r2SCAN meta-GGA run on MgIn10Se10S6 (Cm, no. 8) finished: clamped-ion permittivity ε∞ computed with the r2SCAN functional = 7.67
r2SCAN meta-GGA run on Sc2IF5 (P4/mmm, no. 123) finished: E_form = -3.75 eV per atom
RPBE run on α-ThNi2P2(201) surface finished: RPBE ΔE_ads(*H) = -0.61 eV, RPBE ΔE_ads(*N) = -1.08 eV, DFT-RPBE ΔΔE_ads(H − N) = 0.47 eV
r2SCAN meta-GGA run on MgRh2Sn2(10-10) surface (P-3m1, no. 164) finished: workfunction = 3.72 eV
r2SCAN, for its lowest face run on BaZr2Si2O (Pmmn, no. 59) finished: γs = 0.14 J/m^2, Φ = 2.87 eV
r2SCAN meta-GGA run on Pb3P4O13 (P1, no. 1) finished: rigidity modulus = 25 GPa, Young's modulus E = 66 GPa
the study of adsorption in HSE06 (starting from r2SCAN's structures) run on Zr3Ga(001) surface (Pmma, no. 51) finished: HSE06-calculated hydrogen adsorption energy ΔE_H = -0.45 eV
r2SCAN meta-GGA run on Mn6Fe4Ge5Si (P1) finished: net magnetization = 1.74 μ_B/atom
DFT-LDA run on RhIrGe2 (Pmn21) finished: bulk elastic modulus = 193 GPa
evGW0 run on Sc3AlO6 (R-3) finished: calculated electronic band gap = 7.73 eV
HSE06+D3 run on bismuth selenide (R-3m, no. 166) finished: E_form = -0.42 eV per atom [experiment: formation enthalpy -145.5 kJ/mol (298.15 K)]
band alignment in G0W0 (on r2SCAN's bands) run on Al4B6O15 (P21), (001) surface finished: G0W0 ionization potential of the most stable surface = 11.21 eV, E_vac − E_CBM (G0W0, most stable face) = 2.70 eV
r2SCAN meta-GGA run on Mo3Ni20B6 (C2/m), (20-3) surface, no spin finished: γ_surf = 2.49 J/m^2
HSE06 hybrid DFT run on Li2BeGaAlS5 (C2, no. 5) finished: calculated minimum direct band gap = 4.36 eV
r2SCAN meta-GGA run on Ca2Y2HfCO2N2 (P4/nmm) finished: bulk elastic modulus = 156 GPa
r2SCAN+U run on Ca27Mn4SnO32 (Cmmm, no. 65) finished: rigidity modulus = 74 GPa, Young's modulus E = 185 GPa
r2SCAN meta-GGA run on RhSnF7 (C2221, no. 20) finished: density = 5.23 g/cm^3, formation energy with respect to competing phases = 27 meV/atom, cohesive energy = 3.89 eV per atom
r2SCAN meta-GGA run on La2Mo3S12 (P-421m, no. 113) finished: cell volume per atom = 32.5 Å³ per atom
HSE06 hybrid DFT run on Ba4Al6O12(O2) (I-42m) finished: calculated minimum direct band gap = 4.00 eV
r2SCAN meta-GGA run on molybdenum mononitride(10-10) surface (P63/mmc, no. 194) finished: workfunction = 4.82 eV [experiment: MoN (phase not stated): work function 5.33 eV (capacitor top electrode material)]
r2SCAN meta-GGA run on ScHf5S8 (C2/m, no. 12) finished: E_form = -1.75 eV per atom
r2SCANh run on Ag15AuB16O32 (P1, no. 1) finished: density = 4.48 g/cm^3
r2SCAN meta-GGA run on La3AcSi4O13 (P-1, no. 2) finished: net magnetization = 0.00 μ_B/atom
r2SCAN+rVV10 run on Y3AlO6(110) surface (Cmc21, no. 36) finished: semi-local DFT ionization potential (IP) = 5.48 eV, depth of the conduction band minimum below the vacuum level in semilocal DFT = 0.43 eV
r2SCAN meta-GGA run on LiAl2SbO6 (R3, no. 146) finished: rigidity modulus = 123 GPa, Young's modulus E = 303 GPa
r2SCAN meta-GGA run on Ti2FeCo3Sn2(211) surface (Pn-3m, no. 224) finished: γ_surf = 2.12 J/m^2
r2SCAN meta-GGA run on CuScS2(001) surface (C2/m, no. 12) finished: γ_surf = 0.43 J/m^2
r2SCAN meta-GGA run on RbAu5 (P6/mmm) finished: E_form = -0.21 eV per atom
r2SCAN meta-GGA run on BaBeSiO2F4 (P-1, no. 2) finished: cell volume per atom = 14.3 Å³ per atom
r2SCAN meta-GGA run on Pr5Sn2Te2 (I4/mmm) finished: cell volume per atom = 33.3 Å³ per atom
r2SCAN meta-GGA run on SrPd2As2(100) surface (P4/nmm, no. 129) finished: γ_surf = 0.77 J/m^2
r2SCAN meta-GGA run on Li3Ru2IrAl6 (P-3m1), (10-12) surface finished: γ_surf = 1.44 J/m^2